Simulation summary

According to r²SCAN, Ca2ZnGe2 [C2/m] has a plasma frequency of 1.49 eV, a rms Fermi velocity of 3.85 ×10⁵ m/s, a resistivity times mean free path of 97.2 ×10⁻¹⁶ Ω m², a lowest plasma frequency of 1.06 eV, a highest plasma frequency of 1.84 eV and a resistivity times mean free path along best axis of 68.7 ×10⁻¹⁶ Ω m².

At the r²SCAN level, YOS [No. 64] shows a mean Bader charge (Y) of 2.17 e, a mean Bader charge (O) of -1.43 e and a mean Bader charge (S) of -0.74 e.

At the r²SCAN level, CaZnSi [No. 194] shows a mean Bader charge (Ca) of 1.41 e, a mean Bader charge (Zn) of -0.23 e and a mean Bader charge (Si) of -1.18 e.

According to r²SCAN with spin–orbit coupling, Cs3RbK2H6 [C2/m] has a valence spin splitting of 0.00 meV, a valence spin splitting coefficient α of 0.00 eV Å, a conduction spin splitting of 0.00 meV and a conduction spin splitting coefficient α of 0.00 eV Å.

At the r²SCAN level, Zr₅InSb₃ [No. 193] shows a permittivity at 633 nm (ε1) of -1.4 and a permittivity at 633 nm (ε2) of 21.

At the r²SCAN level, MoAs4 [C2/c] shows a plasma frequency of 1.37 eV, a rms Fermi velocity of 3.19 ×10⁵ m/s, a resistivity times mean free path of 88.0 ×10⁻¹⁶ Ω m², a lowest plasma frequency of 1.17 eV, a highest plasma frequency of 1.57 eV and a resistivity times mean free path along best axis of 67.7 ×10⁻¹⁶ Ω m².

According to r²SCAN+rVV10, C₈H₁₆Br₂S₂Se [No. 15] has a mean Bader basin volume (C) of 8.9 Å³, a mean Bader basin volume (H) of 6.3 Å³, a mean Bader basin volume (Se) of 25.3 Å³, a mean Bader basin volume (S) of 22.5 Å³ and a mean Bader basin volume (Br) of 35.5 Å³.

According to r²SCAN, Zr4AgAuN2 [Amm2] has an energy of formation of -1.19 eV per atom.

At the r²SCAN+rVV10 level, ScAs₃S₆ [No. 11] shows a bulk over shear modulus of 1.82, a longitudinal sound speed of 3.74 km/s, a transverse sound speed of 2.11 km/s, a mean sound speed of 2.34 km/s, a Debye temperature of 251 K and a minimum lattice thermal conductivity of 0.57 W/(m K).

According to r²SCAN+rVV10 shifted to the HSE06 gap, cesium bismuth bromide (Cs₃Bi₂Br₉) [No. 164] has an onset of direct absorption at 1 per μm of 3.19 eV, a theoretical onset above band gap of 0.07 eV, an onset of direct absorption at 10 per μm of 3.51 eV, a direct absorption at 589 nm of 0.00 per μm and an efficiency of an ideal solar cell 0.5 μm thick by direct absorption of 2.7 %.

At the r²SCAN level, Ba₂Pt₂In₃ [No. 12] shows a permittivity at 633 nm (ε1) of -3.9 and a permittivity at 633 nm (ε2) of 19.

At the r²SCAN+U level, CaFeInO₄ [No. 63] shows a mean spins with what they induce (Fe) of 5 μB.

According to r²SCAN, MnCoNiZn [No. 216] has a mean Bader charge (Mn) of 0.55 e, a mean Bader charge (Co) of -0.24 e, a mean Bader charge (Ni) of -0.45 e and a mean Bader charge (Zn) of 0.13 e.

According to r²SCAN, Y₃MgAl₂ [No. 164] has a reflectance (450 nm) of 58 %, a reflectance (550 nm) of 58 %, a reflectance (633 nm) of 58 % and a reflectance (650 nm) of 58 %.

At the r²SCAN+rVV10 level, C19H12BrN [P-1] shows a mean Bader charge (C) of 0.04 e, a mean Bader charge (H) of 0.06 e, a mean Bader charge (N) of -1.28 e and a mean Bader charge (Br) of -0.12 e.

According to r²SCAN, MgMn₂Au₈ [No. 12] has a mean Bader basin volume (Mg) of 5.6 Å³, a mean Bader basin volume (Mn) of 11.2 Å³ and a mean Bader basin volume (Au) of 19.9 Å³.

According to r²SCAN, La₆Co₃Cu [No. 11] has a states at the Fermi level of 0.62 per eV per atom.

According to r²SCAN, V₂CrPd₈ [No. 12] has a net moment of 0.02 μB per atom.

According to r²SCAN, Ti6RhBi2 [P-62m] has a bulk modulus of 107 GPa.

At the r²SCAN shifted to the HSE06 gap level, Ca2LuSbO6 [R-3] shows a refractive index at 589 nm (across c) of 1.91 and a refractive index at 589 nm (along c) of 1.88.

According to r²SCAN+rVV10, C16H12FIO3S [P-1] has an electrons per atom (filled shells, C 2p) of 2.7, a band centre from the valence band top (filled shells, C 2p) of -4.88 eV, an electrons per atom (filled shells, H 1s) of 0.7, a band centre from the valence band top (filled shells, H 1s) of -5.43 eV, an electrons per atom (filled shells, O 2p) of 4.5 and a band centre from the valence band top (filled shells, O 2p) of -4.14 eV.

According to r²SCAN, ScTa₂O₆ [No. 150] has a mean Bader basin volume (Sc) of 8.4 Å³, a mean Bader basin volume (Ta) of 9.7 Å³ and a mean Bader basin volume (O) of 12.7 Å³.

According to HSE, Sn5TeS4 [C2/m] has a theoretical band gap with spin-orbit coupling of 0.00 eV.

At the r²SCAN+U+rVV10 level, CsIn₂TiCl₆ [No. 12] shows an energy of formation of -1.60 eV per atom.

According to r²SCAN, type-II clathrate Na₃Si₁₇ has a volume of 19.9 Å³ per atom.

At the r²SCAN level, Hf2TiZn6 [P6/mmm] shows a states at Fermi level with spin-orbit coupling of 0.63 per eV per atom and a cohesive energy with spin-orbit coupling of 3.09 eV/atom.

At the r²SCAN+rVV10 shifted to the HSE06 gap level, NaInGa2I4 [P2/m] shows a refractive index at 589 nm (along a) of 2.93, a refractive index at 589 nm (along b) of 2.95 and a refractive index at 589 nm (perpendicular to the ab plane) of 3.01.

According to r²SCAN, Li2Nb(PO4)2 [Pnnm] has an electron density of states mass of 3.0 m_e, an effective density of conduction states at 300 K of 1.3e+20 per cm³, a distance to the next conduction band of its spin of 0.05 eV, a hole mass of 15 m_e, a hole density of states mass of 17 m_e and an effective density of valence states at 300 K of 1.7e+21 per cm³.

According to r²SCAN, Ta₆Mo₃Ir [No. 11] has a states at the Fermi level per eV per atom of its element (Ta 5d) of 0.42, a states at the Fermi level per eV per atom of its element (Mo 4d) of 0.47 and a states at the Fermi level per eV per atom of its element (Ir 5d) of 0.29.

According to r²SCAN, Ta₃Mo₅ [No. 10] has an interband ε2 (0.5 eV) of 75, an interband ε2 (0.75 eV) of 45, an interband ε2 (1 eV) of 46, an interband ε2 (1.25 eV) of 38, an interband ε2 (1.5 eV) of 32 and an interband ε2 (2 eV) of 25.

At the r²SCAN+U+rVV10 level, Ti₃TeI₄Br₃ [No. 156] shows a nearest neighbours (Ti–Br) of 2.62 Å, a nearest neighbours (Ti–Te) of 2.77 Å and a nearest neighbours (Ti–I) of 2.82 Å.

According to r²SCAN, La₂SeF₄ [No. 136] has a field gradient Vzz (La) of 6.35 ×10²¹ V/m², a field gradient's asymmetry (La) of 0.87, a quadrupole coupling size (La) of 31.6 MHz, a highest NQR line (La) of 6.22 MHz, a field gradient Vzz (Se) of 3.95 ×10²¹ V/m² and a field gradient's asymmetry (Se) of 0.05.